Computed values

Crystal	Space group	System	Theory	Remark	N(E) within ~0.4 eV of E_F [states/eV per atom]
rhombohedral ordered Zr0.5Ti0.5N	R-3m	O substitutional on N (next to 3 Ti and 3 Zr), 1 in 16	LDA	-	0.362
BaPt5	P6/mmm	-	PBE+SOC	doubtful: the average over energy may be far from the value at the Fermi level itself, and can even change the other way	0.783
rhombohedral Nb3CP2	R32	-	PBEsol	doubtful	0.604
Co2HfSi2	I4/mmm	-	PBEsol	-	0.545
monoclinic GeC3Si6	Cm	-	PBE+D3	-	0.121
trigonal CrMoN2	P3m1	neutral N vacancy (site 4 of 4), 32-atom cell	r²SCAN	-	0.514
TiWO4	P-421m	-	PBE	-	0.507
rhombohedral ordered Ge0.125Si0.875	R3	under -1.5% of biaxial strain in the (0001) plane ({111} on the underlying cubic axes)	PBE	-	0.124
monoclinic ordered Ta0.75Nb0.25S2	Cm	neutral S vacancy (site 2 of 4), 24-atom cell	LDA	doubtful	0.505
W3Zr2Si4	C2/m	-	rev-vdW-DF2	-	0.542
Ni6CuIn2Au3	Pmm2	-	LDA	-	0.792
orthorhombic ZrMoS4	Pmmn	-	PBE	-	0.566